DFT results

Compound & System & Theory & Remark & Result \\
\hline
the aqueous reaction H2O + Ge(OH)3(NHGe(OH)3) → Ge(OH)3(NH2) + Ge(OH)4 & undissociated molecules at 1 mol/L in pure water, no explicit solvent & r2SCAN-D4/SMD//B3LYP-D4 & checked against only a few measurements & reaction free energy at 25 °C -25.4 kJ mol⁻¹ \\
reaction HF + SiF$_{3}$(OGe(OH)$_{3}$) → SiF$_{4}$ + Ge(OH)$_{4}$ in aqueous solution & in pure water, 1 M undissociated molecules, continuum solvation only & ωB97M-V/SMD//B3LYP-D4 & checked against only a few measurements; the continuum hydrates HF too weakly & reaction free energy at 25 °C -15.2 kJ mol⁻¹; ΔE$_{elec}$ of reaction -7.1 kJ mol⁻¹ \\
the aqueous reaction H3PO4 + Si(OH)3(OB(OH)2) → P(O)(OH)2(OB(OH)2) + Si(OH)4 & undissociated molecules at 1 mol/L in pure water, no explicit solvent & ωB97M-V/C-PCM//B3LYP-D4 & checked against only a few measurements & reaction free energy at 25 °C 8.0 kJ mol⁻¹ \\
aqueous-phase reaction between H$_{2}$O$_{2}$ and InCl$_{2}$(NH$_{2}$)(H$_{2}$O) forming InCl$_{2}$(ONH$_{2}$)(H$_{2}$O) and H$_{2}$O & in pure water, 1 M undissociated molecules, continuum solvation only & LC-ωPBE-D3(BJ)/SMD//B3LYP-D4 & checked against only a few measurements & reaction free energy at 25 °C -70.3 kJ mol⁻¹ \\